Computed values

When As₂NiO₆ (P3̄1m) is calculated with HSE06 hybrid DFT, the theoretical energy band gap is 4.62 eV.

We ran anisotropic Eliashberg theory in r2SCAN on SmZn₂ (Imma) and found that its superconducting transition temperature from anisotropic Eliashberg theory with the r2SCAN functional is 3.1 K.

When Ga₄Sb₂SiTe (I4̄2m) is calculated with AMSET without the carriers' screening of phonons (r2SCAN's bands fitted to HSE06's, with spin-orbit coupling), the polar optical phonon (POP) fraction of intrinsic hole scattering at 300 K is 85 %, the AMSET p-type PF_best/PF_worst at 300 K and the optimal doping for the best axis is 1.0, the (S²σ)_max for hole doping along the highest-PF axis (AMSET, T = 300 K) is 19.1 μW/(cm K²), the σ (p = 10¹⁹ cm⁻³, 300 K, AMSET) is 323 S/cm and the AMSET-calculated mobility at 300 K for a hole concentration of 10¹⁹ cm⁻³ is 202 cm²/Vs.

When N₈ScZr₆ (Fm3̄m) is calculated with r2SCAN meta-GGA, the formation enthalpy is -1.90 eV atom⁻¹.

We ran r2SCAN meta-GGA on the (001) face of MgAgSb (magnesium silver antimonide) (I4̄c2) and found that its ionization potential is 4.42 eV.

We ran HSE06 hybrid DFT on Pt₂S₃ (platinum sesquisulfide) (Cmmm) and found that its theoretical energy band gap is 0.00 eV.

When 15R-zinc sulphide (R3m) is calculated with HSE06 hybrid DFT, the theoretical smallest valence-to-conduction band separation at the same k-point is 3.43 eV. Experiment gives ZnS (sphalerite, F-43m) a band gap of 3.6 eV.

We ran r2SCAN+rVV10 on the (101) face of Ag₂HgSiTe₄ (I4̄2m) and found that its surface energy σ is 0.36 J/m².

We ran Boltzmann equation in the hybrid HSE06 on Mg₂O₃V (P3̄m1) and found that its proportion of lattice thermal conductivity due to interband phonon tunnelling at 300 K (Boltzmann transport, HSE06) is 0.82 % and its average frequency-normalised phonon broadening at 300 K at the HSE06 level is 0.6 %.

When P₂S₆Sn (R3) (carriers: electrons) is calculated with HSE06 hybrid DFT, the HSE06 electron effective mass along the lightest direction is 0.41 m_e, the maximum eigenvalue of the electron effective mass tensor at the HSE06 level is 0.85 m_e, the assured HSE06 electron DOS effective mass is 0.49 m_e, the n-type Fermi surface complexity factor Nv*K* from HSE06 is 1, the assured HSE06 conduction-band complexity factor is 1 and the minimum same-k energy spacing from the lowest conduction band to the next near the conduction band minimum in HSE06 is 1.49 eV.

We ran HSE06 hybrid DFT on Cu₂GeMgSTe₃ (Cm) and found that its theoretical energy band gap is 1.04 eV.

We ran r2SCAN meta-GGA on ZrSbO4 (P-1) and found that its magnetic moment per atom is 0.00 Bohr magnetons per atom.

We ran Boltzmann equation in the hybrid HSE06 on Cu2GaBS4 (I-4) and found that its proportion of lattice thermal conductivity due to interband phonon tunnelling at 300 K (Boltzmann transport, HSE06) is 1.97 %, its κph anisotropy ratio (max/min, 300 K, HSE06-BTE) is 1.05, its κL along the lowest-κ direction at 300 K (HSE06, BTE) is 5.83 W m⁻¹ K⁻¹, its average phonon broadening relative to mode frequency at 300 K from the BTE with the HSE06 hybrid functional is 1.99 % and its average lattice thermal conductivity at 300 K (HSE06) is 5.94 W m⁻¹ K⁻¹.

We ran r2SCAN+rVV10 on F₅SbSr (Pbcm) and found that its density ρ is 4.79 g/cm^3, its decomposition energy (negative if stable) is -38 meV per atom and its crystal binding energy relative to isolated atoms is 4.62 eV atom⁻¹.

When Cu₃Nb₄ (P6/mmm) is calculated with r2SCAN meta-GGA, the theoretical energy band gap is 0.00 eV.

When AsBi₃Te₆ (R3m) is calculated with r2SCAN meta-GGA, the magnetic moment per atom is 0.00 Bohr magnetons per atom.